Relaxed structures from a DFT study of these cases:
- a regular As-As bond with added 2 F near the interface of Al2O3 on As-terminated In0.5Ga0.5As(001)
- a regular As-As bond near the interface of Al2O3 on As-terminated In0.5Ga0.5As(001)

They can include metastable forms and reference structures, such as a clean host or a free molecule. Learned potentials proposed many of the starting structures, and made any amorphous part.

A periodic cell (Al58As56F2Ga24H4In24O81), relaxed in r2SCAN:
249
Lattice="11.849 0 0 0 11.7451 0 -0.5169 -0.4714 31.2563" pbc="T T T"
As 0.929 0.712 0.246
As 7.956 2.088 0.223
As 4.145 4.715 0.209
As 8.123 7.72 0.275
As 10.646 4.809 0.412
H 5.252 5.738 0.413
As 0.664 6.48 0.501
As 3.481 9.334 0.643
As 9.613 9.68 0.643
In 11.813 2.738 1.573
In 5.809 8.705 1.557
Ga 2.663 11.446 1.611
Ga 8.538 -0.012 1.736
In 5.739 2.924 1.668
Ga 2.63 5.702 1.906
Ga 9.017 5.909 1.873
In 11.704 8.586 1.89
As 4.133 1.277 3.005
As 10.1 1.356 3.113
As 7.404 4.383 3.118
As 4.208 7.168 3.185
As 7.28 10.142 3.215
As 1.444 4.085 3.301
As 1.415 10.1 3.307
As 10.162 7.25 3.522
Ga 8.71 2.792 4.578
In 5.681 11.636 4.636
Ga 2.88 2.686 4.67
In 5.74 5.689 4.69
Ga 2.833 8.609 4.674
In 11.608 11.583 4.666
In 11.747 5.606 4.781
Ga 8.679 8.706 4.772
As 1.462 1.242 6.122
As 7.358 1.315 6.081
As 4.156 10.117 6.141
As 4.214 4.154 6.157
As 10.064 4.171 6.161
As 1.497 7.139 6.165
As 7.339 7.158 6.172
As 10.073 10.129 6.201
In 5.811 2.728 7.646
In 11.72 2.715 7.594
Ga 2.849 5.653 7.585
Ga 8.723 5.667 7.623
In 11.697 8.595 7.605
In 5.767 8.66 7.61
Ga 2.794 11.54 7.635
Ga 8.707 11.602 7.593
As 1.469 4.21 9.039
As 4.223 7.111 9.034
As 4.203 1.254 9.1
As 10.109 1.253 9.064
As 7.402 4.179 9.136
As 10.095 7.129 9.092
As 1.432 10.059 9.095
As 7.377 10.12 9.069
Ga 2.847 2.774 10.509
In -0.165 5.607 10.532
Ga 2.843 8.549 10.467
Ga 8.714 8.626 10.531
Ga 8.792 2.679 10.58
In 5.802 5.689 10.565
In 11.669 11.529 10.565
In 5.827 11.564 10.595
As 1.434 1.332 11.923
As 1.508 7.056 11.916
As 4.207 10.014 11.919
As 4.237 4.191 12.031
As 7.392 7.165 12.037
As 7.466 1.206 12.132
As 10.136 4.122 12.053
As 10.07 10.046 12.057
Ga 2.852 -0.164 13.237
In -0.05 8.559 13.329
Ga 8.761 5.642 13.445
In 5.936 2.818 13.523
Ga 2.806 5.618 13.473
In 5.704 8.557 13.498
In -0.131 2.647 13.575
Ga 8.831 11.477 13.692
As 1.429 10.209 14.637
As 4.278 1.199 14.682
As 10.389 6.917 14.769
As 1.545 4.077 15.007
As 7.453 4.339 15.05
As 4.061 7.146 14.956
As 10.184 1.217 15.201
As 7.152 9.916 15.229
Ga 2.858 8.961 16.145
Ga 3.056 2.56 16.271
In 5.554 -0.17 16.489
In 0.012 5.555 16.493
In 5.763 5.866 16.496
In -0.032 11.307 16.514
Ga 8.855 2.92 16.552
Ga 9.596 8.155 16.657
As 7.277 8.164 17.076
As 1.121 7.768 17.455
As 2.099 0.635 17.7
As 7.341 1.384 17.733
As 4.638 3.702 17.709
H 8.38 0.279 17.779
As 3.659 10.466 17.927
As 10.117 4.516 18.111
As 11.152 9.281 18.13
F 4.763 7.875 18.626
H 1.726 7.533 18.821
Al 3.032 4.058 19.405
F 7.686 4.043 19.492
Al 6.166 8.103 19.578
O 1.39 4.704 19.746
O 9.654 11.418 19.67
Al -0.16 3.726 19.829
O 6.745 6.375 19.77
O 0.024 1.922 19.887
Al 8.455 5.695 19.9
O 6.731 9.744 20.027
Al 1.623 1.07 20.059
Al 7.448 2.037 20.106
O 9.225 7.28 20.209
O 4.414 0.399 20.372
O 2.742 2.528 20.427
Al 8.27 10.695 20.404
Al 10.412 0.994 20.45
O 9.193 2.283 20.54
O 3.782 5.253 20.562
O 5.944 2.789 20.767
Al 5.63 11.009 20.751
O 7.154 0.292 20.856
Al 4.388 1.996 20.863
Al 5.39 5.97 20.892
Al 2.068 5.899 21.03
O 5.228 7.703 21.178
O 1.227 -0.1 21.265
O 2.521 7.576 21.421
Al 9.868 8.185 21.524
O 11.151 3.854 21.558
O 8.719 5.001 21.595
O 0.306 6.435 21.616
O -0.322 8.967 21.835
O 9.047 9.826 21.767
Al 9.317 3.371 21.959
Al 3.936 8.493 22.09
O 4.696 10.171 22.082
O 10.572 0.679 22.228
O 6.207 5.235 22.329
Al 0.651 10.449 22.348
Al 6.112 3.431 22.443
Al 1.006 7.893 22.401
O 4.265 2.745 22.543
O 1.928 4.853 22.525
O 7.743 2.651 22.603
Al 0.112 5.024 22.608
Al 7.915 5.943 22.872
Al 2.657 3.359 22.954
O 9.215 7.23 22.954
O 1.973 9.444 23.003
Al 9.701 10.767 23.139
Al 11.388 1.844 23.303
O 1.207 2.477 23.358
O 10.068 2.997 23.631
Al 4.758 11.074 23.631
O 5.862 0.852 23.696
O 4.009 7.785 23.769
O 11.381 10.694 23.807
O 8.473 0.04 23.925
Al 7.488 1.502 23.915
O 1.134 7.415 24.129
O 3.518 0.593 24.181
O 6.027 3.29 24.28
O 11.399 5.198 24.312
O 7.032 7.056 24.265
Al 4.616 2.03 24.443
O 8.291 4.898 24.358
O 6.109 10.124 24.405
O 9.013 9.472 24.485
Al 8.763 7.748 24.595
Al 2.528 8.638 24.602
O 3.168 3.37 24.71
Al 5.332 7.249 24.791
Al 9.913 4.297 24.855
O 3.735 10.03 24.886
O -0.091 1.382 24.997
Al 7.716 10.516 24.96
Al 6.644 4.745 25.086
Al 1.441 2.384 25.273
O 5.052 5.558 25.311
Al 0.73 6.168 25.323
Al -0.191 -0.313 25.375
Al 2.99 -0.252 25.71
O 7.874 1.694 25.733
Al 3.561 4.691 25.867
O 1.319 10.759 25.933
O 2.38 5.924 25.952
O 9.531 7.043 25.956
Al 5.312 9.911 26.015
O 2.412 1.326 26.341
O 4.92 2.028 26.263
O 0.894 3.66 26.298
O 5.312 8.155 26.327
O 9.824 3.476 26.413
O 2.212 8.469 26.359
O 10.265 0.034 26.468
Al 9.506 1.682 26.548
O 7.126 10.303 26.605
Al 6.552 2.379 26.714
O 6.808 4.145 26.721
O 0.238 6.753 26.931
O 4.403 11.164 26.908
Al 10.526 7.6 27.263
O 11.119 9.288 27.287
Al 1.109 9.586 27.365
O 3.471 3.892 27.484
Al 2.093 7.005 27.496
Al 3.486 2.072 27.557
Al 1.069 3.672 28.02
Al 5.18 7.649 28.047
Al 10.607 10.865 27.998
O 3.806 6.55 28.241
O 9.361 1.944 28.326
Al 9.665 3.725 28.259
Al 6.738 4.877 28.324
Al 7.684 10.04 28.27
O 6.886 2.044 28.383
O 6.566 6.612 28.427
O 8.396 8.483 28.383
O 0.449 11.173 28.38
O 1.839 2.165 28.674
O 11.31 4.128 28.698
O 8.444 4.927 28.747
O 1.646 5.327 28.717
O 1.736 8.473 28.691
O 9.039 11.135 28.747
Al 4.736 11.248 28.669
O 4.683 9.182 28.797
O 4.443 1.368 28.916
O 10.305 6.786 28.855
Al 3.596 4.924 28.996
O 6.533 11.193 29.021
Al 8.414 6.874 29.104
Al 7.987 0.834 29.179
O 5.419 4.124 29.206
O 2.961 11.062 29.21
Al -0.124 5.759 29.347
Al 1.539 0.484 29.37
Al 3.041 9.295 29.597
Al 5.678 2.385 29.677
H 9.525 9.4 30.47

A periodic cell (Al58As56F2Ga24H4In24O81, charge -2), relaxed in r2SCAN:
249
Lattice="11.849 0 0 0 11.7451 0 -0.5169 -0.4714 31.2563" pbc="T T T"
As 7.977 2.178 0.101
As 4.186 4.754 0.17
As 0.93 0.757 0.253
As 10.66 4.849 0.325
As 0.675 6.525 0.309
As 8.131 7.797 0.26
H 5.278 5.796 0.359
As 9.654 9.738 0.607
As 3.495 9.4 0.679
In 11.82 2.811 1.544
In 5.779 2.973 1.595
In 5.823 8.759 1.573
Ga 2.672 11.514 1.627
Ga 8.57 0.06 1.666
Ga 2.613 5.773 1.794
Ga 9.062 5.941 1.827
In 11.774 8.584 1.797
As 4.173 1.343 2.974
As 10.112 1.416 3.076
As 7.431 4.426 3.074
As 4.21 7.193 3.145
As 1.472 4.161 3.247
As 7.323 10.218 3.177
As 1.411 10.132 3.281
As 10.199 7.309 3.46
In 5.711 -0.056 4.612
Ga 2.906 2.754 4.627
Ga 8.73 2.846 4.554
Ga 2.852 8.651 4.643
In 11.616 11.629 4.636
In -0.077 5.666 4.743
In 5.761 5.725 4.652
Ga 8.718 8.76 4.731
As 1.49 1.294 6.072
As 7.386 1.364 6.061
As 4.24 4.197 6.136
As 10.095 4.226 6.124
As 1.522 7.185 6.143
As 7.361 7.216 6.12
As 4.186 10.157 6.103
As 10.104 10.172 6.183
Ga 8.736 -0.101 7.581
In -0.096 2.766 7.564
In 5.836 2.769 7.638
Ga 2.872 5.697 7.574
Ga 8.753 5.735 7.583
In -0.109 8.649 7.609
In 5.787 8.695 7.593
Ga 2.827 11.587 7.6
As 10.151 1.303 9.029
As 1.498 4.249 9.026
As 4.235 7.154 9.028
As 7.405 10.152 9.043
As 4.228 1.283 9.081
As 7.426 4.263 9.084
As 10.133 7.171 9.07
As 1.497 10.106 9.086
Ga 2.876 2.805 10.51
Ga 8.824 2.768 10.513
In -0.114 5.667 10.541
Ga 2.885 8.59 10.52
Ga 8.752 8.666 10.526
In -0.128 11.576 10.542
In 5.812 5.726 10.564
In 5.845 11.574 10.587
As 1.485 1.358 11.931
As 7.482 1.324 12.002
As 4.252 4.224 12.033
As 10.177 4.163 12.021
As 1.532 7.102 11.974
As 7.408 7.189 12.018
As 4.304 9.996 11.982
As 10.114 10.113 12
Ga 2.906 -0.17 13.239
Ga 8.763 5.647 13.425
In -0.126 8.558 13.371
Ga 8.806 -0.134 13.543
In 5.942 2.815 13.512
Ga 2.877 5.665 13.541
In -0.061 2.735 13.575
In 5.864 8.59 13.649
As 1.462 10.194 14.607
As 4.327 1.17 14.713
As 10.189 7.028 14.818
As 7.458 4.305 15.039
As 7.537 10.112 15.035
As 10.222 1.272 15.098
As 1.573 4.145 15.07
As 4.192 7.103 15.081
Ga 2.811 8.885 16.153
Ga 3.033 2.464 16.329
Ga 9.038 8.562 16.384
In -0.038 11.339 16.436
In 5.725 11.472 16.421
Ga 8.902 2.89 16.531
In -0.143 5.612 16.46
In 5.829 5.676 16.722
As 0.874 7.868 17.404
As 2.151 0.5 17.735
H 8.467 0.279 17.778
As 7.39 1.346 17.761
As 4.56 3.547 17.833
As 7.484 7.376 17.777
As 10.846 9.403 17.911
As 3.803 10.356 17.863
As 10.166 4.38 18.112
H 1.346 7.663 18.828
F 7.391 4.609 19.262
F 5.266 6.459 19.276
Al 3.003 4.055 19.521
Al 8.555 5.853 19.715
O 0.051 1.84 19.842
Al -0.138 3.648 19.834
O 1.364 4.697 19.819
O 9.595 11.369 19.764
Al 6.351 7.959 19.881
Al 1.646 1.008 20.082
O 9.664 7.179 20.119
O 6.721 9.684 20.139
Al 7.457 1.76 20.195
O 4.485 0.41 20.3
Al 10.425 0.956 20.45
O 9.16 2.229 20.486
Al 8.266 10.59 20.518
O 2.714 2.5 20.572
Al 4.459 2.021 20.763
O 6.072 2.734 20.767
O 3.708 5.142 20.794
Al 5.58 10.938 20.782
O 7.177 6.678 20.871
O 7.141 0.166 21.013
Al 5.316 5.986 21.019
Al 2.001 5.849 21.149
O 5.036 7.756 21.242
O 1.279 -0.195 21.253
O 8.823 4.837 21.402
O 2.402 7.539 21.482
Al 9.947 8.065 21.52
O 11.223 3.705 21.593
O 0.225 6.383 21.757
O 9.041 9.666 21.82
Al 9.336 3.275 21.938
O -0.34 8.944 21.89
O 4.583 10.207 22.109
O 10.673 0.749 22.19
Al 3.764 8.541 22.154
O 6.132 5.108 22.44
Al 7.891 5.908 22.404
Al 0.604 10.438 22.353
O 4.346 2.669 22.523
Al 6.163 3.321 22.484
Al 0.93 7.849 22.499
O 7.788 2.514 22.636
O 1.87 4.798 22.624
Al 0.065 4.932 22.685
Al 2.689 3.281 22.822
O 9.134 7.155 22.897
O 1.942 9.428 23.027
Al 11.415 1.9 23.254
O 1.266 2.391 23.323
Al 9.63 10.39 23.312
O 10.079 3.019 23.642
Al 4.72 11.068 23.658
O 5.881 0.791 23.762
O 3.874 7.799 23.828
O 11.317 10.634 23.837
Al 7.553 1.331 23.904
O 8.459 -0.184 23.96
O 3.514 0.597 24.198
O 8.294 4.991 24.167
O 6.061 3.275 24.337
O 0.988 7.49 24.261
Al 4.627 2.036 24.433
O 11.366 5.198 24.378
O 6.017 10.016 24.409
O 6.877 6.938 24.531
Al 8.655 7.439 24.588
O 8.905 9.217 24.557
O 3.154 3.332 24.65
Al 2.433 8.668 24.662
Al 9.823 4.349 24.812
Al 6.595 4.96 24.868
Al 5.163 7.242 24.871
O 3.665 10.041 24.924
O -0.093 1.41 24.969
Al 7.627 10.323 24.969
Al 1.476 2.385 25.216
Al -0.2 -0.275 25.347
O 4.88 5.536 25.254
Al 0.601 6.205 25.442
Al 2.958 -0.232 25.723
O 7.936 1.693 25.658
Al 3.431 4.675 25.808
O 1.285 10.764 25.935
O 2.28 5.951 25.999
O 9.59 6.918 25.95
Al 5.22 9.897 26.038
O 4.926 2.038 26.247
O 2.398 1.335 26.348
O 0.936 3.648 26.275
O 9.781 3.53 26.38
O 5.156 8.163 26.39
O 2.149 8.477 26.416
O 10.28 0.065 26.454
Al 9.541 1.729 26.489
Al 6.579 2.546 26.483
O 6.826 4.319 26.556
O 7.044 10.232 26.611
O 4.361 11.176 26.929
O 0.167 6.733 27.168
Al 10.303 7.71 27.339
O 11.09 9.318 27.304
O 3.457 3.892 27.442
Al 1.075 9.603 27.402
Al 3.525 2.082 27.514
Al 2.114 7.025 27.546
Al 1.089 3.659 28
Al 10.615 10.923 27.982
Al 5.147 7.689 28.103
O 6.917 2.12 28.187
Al 9.653 3.767 28.218
Al 6.733 4.952 28.185
O 8.505 8.475 28.234
Al 7.701 10.04 28.238
O 9.403 1.966 28.283
O 3.801 6.577 28.285
O 6.569 6.689 28.432
O 0.456 11.189 28.396
O 11.31 4.186 28.602
O 1.85 2.174 28.683
O 8.409 4.95 28.707
O 1.699 5.3 28.692
O 1.742 8.515 28.743
O 9.03 11.157 28.697
Al 4.746 11.291 28.675
O 4.479 1.405 28.893
O 10.212 6.817 28.901
O 4.688 9.226 28.855
Al 7.985 0.896 29.047
Al 3.605 4.914 28.953
Al -0.095 5.886 29.024
O 6.554 11.223 28.978
O 5.437 4.176 29.097
Al 8.379 6.886 29.12
O 2.976 11.114 29.248
Al 1.547 0.517 29.381
Al 5.757 2.446 29.523
Al 3.039 9.352 29.639
H 9.548 9.448 30.425

A periodic cell (Al58As56F2Ga24H4In24O81, charge -1, net moment 1 μB), relaxed in r2SCAN:
249
Lattice="11.849 0 0 0 11.7451 0 -0.5169 -0.4714 31.2563" pbc="T T T"
As 0.951 0.746 0.243
As 7.978 2.107 0.176
As 4.174 4.724 0.175
As 10.662 4.821 0.326
As 0.674 6.5 0.302
As 8.134 7.77 0.252
H 5.272 5.759 0.369
As 9.65 9.711 0.616
As 3.515 9.381 0.66
In -0.026 2.786 1.547
In 5.763 2.955 1.638
In 5.83 8.73 1.572
Ga 2.68 11.487 1.618
Ga 8.566 0.019 1.703
Ga 2.606 5.752 1.799
Ga 9.063 5.923 1.821
In 11.772 8.561 1.793
As 4.16 1.317 2.989
As 10.12 1.391 3.085
As 7.433 4.415 3.08
As 4.207 7.174 3.144
As 7.313 10.186 3.194
As 1.464 4.143 3.252
As 1.415 10.111 3.271
As 10.197 7.289 3.46
Ga 2.897 2.74 4.635
Ga 8.733 2.83 4.554
Ga 2.85 8.636 4.64
In 11.626 11.61 4.636
In 5.706 11.671 4.621
In 5.758 5.714 4.655
In 11.767 5.651 4.745
Ga 8.718 8.742 4.735
As 1.483 1.282 6.081
As 7.381 1.355 6.061
As 4.232 4.19 6.138
As 10.086 4.217 6.129
As 1.514 7.176 6.142
As 7.356 7.206 6.125
As 4.175 10.145 6.109
As 10.102 10.162 6.183
Ga 8.731 -0.105 7.575
In -0.105 2.758 7.563
In 5.83 2.763 7.632
Ga 2.863 5.692 7.57
Ga 8.745 5.729 7.583
In -0.115 8.642 7.604
In 5.78 8.689 7.592
Ga 2.819 11.58 7.603
As 10.137 1.302 9.032
As 1.486 4.247 9.024
As 4.223 7.153 9.027
As 7.394 10.155 9.04
As 4.217 1.285 9.082
As 7.413 4.26 9.085
As 10.12 7.174 9.071
As 1.482 10.103 9.089
Ga 2.861 2.808 10.503
Ga 8.811 2.772 10.509
In -0.129 5.667 10.53
Ga 2.872 8.589 10.51
Ga 8.739 8.675 10.518
In -0.142 11.577 10.538
In 5.798 5.726 10.555
In 5.836 11.582 10.579
As 1.464 1.368 11.928
As 7.466 1.334 12.009
As 4.235 4.232 12.033
As 10.155 4.176 12.02
As 1.515 7.105 11.969
As 7.389 7.201 12.01
As 4.284 10.01 11.97
As 10.094 10.123 12.006
Ga 2.883 -0.161 13.226
Ga 8.742 5.668 13.41
In -0.139 8.564 13.358
Ga 8.804 -0.104 13.541
In 5.92 2.827 13.509
Ga 2.85 5.667 13.526
In -0.084 2.748 13.564
In 5.843 8.61 13.62
As 1.435 10.208 14.597
As 4.302 1.178 14.703
As 10.187 7.023 14.815
As 7.445 4.325 15.037
As 7.503 10.137 15.03
As 10.197 1.309 15.112
As 1.547 4.156 15.067
As 4.155 7.139 15.057
Ga 2.779 8.913 16.149
Ga 3.003 2.472 16.305
Ga 9.084 8.623 16.322
In 5.693 -0.238 16.428
In -0.062 11.361 16.416
In -0.144 5.626 16.478
Ga 8.875 2.928 16.553
In 5.749 5.651 16.65
As 0.853 7.893 17.416
As 7.252 7.623 17.596
As 2.115 0.512 17.73
H 8.442 0.319 17.762
As 7.361 1.38 17.77
As 4.528 3.555 17.814
As 10.826 9.433 17.91
As 3.768 10.376 17.863
As 10.132 4.437 18.134
H 1.319 7.7 18.844
F 7.444 4.878 19.189
F 5.334 6.431 19.279
Al 2.951 4.052 19.49
O 9.552 11.438 19.72
Al -0.192 3.662 19.849
O 1.314 4.689 19.81
O 0.004 1.854 19.891
Al 6.338 7.98 19.932
Al 8.609 5.863 19.999
Al 1.609 1.02 20.076
O 9.648 7.265 20.101
O 6.717 9.703 20.122
Al 7.434 1.766 20.215
O 4.487 0.416 20.274
Al 10.369 0.991 20.467
O 9.128 2.288 20.513
O 2.688 2.492 20.506
Al 8.257 10.614 20.489
Al 4.428 2.028 20.729
O 6.04 2.769 20.717
O 3.656 5.151 20.745
Al 5.573 10.952 20.785
O 7.208 6.785 20.938
O 7.13 0.177 21.016
Al 5.24 5.998 21.011
Al 1.962 5.833 21.136
O 4.985 7.773 21.19
O 1.267 -0.152 21.289
O 2.392 7.512 21.474
Al 9.98 8.139 21.529
O 11.148 3.737 21.605
O 8.731 4.92 21.57
O 0.204 6.377 21.753
O 9.101 9.758 21.787
O -0.274 8.963 21.877
Al 9.278 3.325 21.985
Al 3.733 8.55 22.148
O 4.587 10.206 22.099
O 10.543 0.691 22.239
Al 6.104 3.36 22.433
O 6.047 5.134 22.395
Al 0.698 10.415 22.376
O 4.302 2.665 22.484
Al 0.94 7.823 22.504
O 7.731 2.557 22.612
O 1.837 4.775 22.612
Al 7.767 6.074 22.594
Al 0.032 4.938 22.697
Al 2.661 3.27 22.86
O 9.258 7.184 22.893
O 2.023 9.389 23.021
Al 9.723 10.702 23.169
Al 11.365 1.861 23.303
O 1.226 2.377 23.347
O 5.86 0.784 23.744
O 10.034 3.004 23.667
Al 4.74 11.049 23.654
O 3.934 7.761 23.799
O 11.415 10.698 23.813
O 8.469 -0.035 23.929
Al 7.487 1.432 23.936
O 6.996 7.125 24.149
O 3.502 0.562 24.191
O 6.03 3.213 24.284
O 8.232 4.958 24.287
O 1.036 7.454 24.256
Al 4.614 1.992 24.436
O 11.352 5.182 24.397
O 6.085 10.046 24.383
Al 8.768 7.652 24.518
O 9.033 9.397 24.476
O 3.179 3.333 24.655
Al 5.323 7.254 24.745
Al 2.508 8.607 24.669
Al 9.807 4.342 24.855
O 3.721 10.003 24.92
Al 7.705 10.418 24.918
O -0.123 1.407 25.019
Al 6.609 4.733 24.983
Al 1.462 2.369 25.245
O 5.024 5.555 25.25
Al -0.171 -0.298 25.379
Al 0.643 6.16 25.439
Al 2.991 -0.27 25.729
O 7.908 1.677 25.719
Al 3.526 4.685 25.804
O 9.574 7.013 25.908
O 1.32 10.734 25.947
O 2.338 5.925 25.973
Al 5.309 9.883 26.013
O 2.413 1.311 26.341
O 4.935 1.981 26.253
O 0.942 3.647 26.287
O 5.311 8.126 26.313
O 9.789 3.502 26.412
O 2.202 8.447 26.419
O 10.288 0.029 26.474
Al 9.547 1.696 26.518
O 7.128 10.263 26.573
Al 6.569 2.392 26.655
O 6.79 4.164 26.651
O 4.417 11.145 26.91
O 0.19 6.699 27.144
Al 10.312 7.707 27.327
O 11.125 9.297 27.319
O 3.523 3.877 27.426
Al 1.109 9.57 27.408
Al 3.525 2.062 27.527
Al 2.148 6.988 27.538
Al 1.099 3.644 28.011
Al 5.196 7.645 28.032
Al 10.643 10.895 28.006
O 3.846 6.538 28.24
O 8.512 8.447 28.225
Al 7.734 10.019 28.216
O 9.411 1.929 28.312
O 6.922 2.042 28.327
Al 9.677 3.725 28.261
Al 6.746 4.882 28.254
O 6.596 6.628 28.41
O 0.486 11.17 28.396
O 11.335 4.164 28.623
O 1.882 2.16 28.674
O 8.429 4.907 28.729
O 1.73 5.284 28.676
O 1.764 8.462 28.739
O 9.063 11.115 28.736
Al 4.772 11.246 28.661
O 4.709 9.171 28.794
O 4.481 1.363 28.9
O 10.224 6.787 28.869
Al 3.632 4.889 28.953
Al -0.077 5.875 29.015
O 6.575 11.164 28.984
Al 8.017 0.832 29.138
Al 8.393 6.858 29.11
O 5.447 4.122 29.162
O 3 11.062 29.216
Al 1.583 0.488 29.38
Al 5.726 2.387 29.631
Al 3.078 9.299 29.615
H 9.533 9.44 30.436
